DFT results

Formula  Symmetry  Case  Theory  Surface energy [J/m2]
MgSc2Se  R-3m  (11-20) surface, 9.0 Å film  r2SCAN+D3(BJ)-ATM  1.13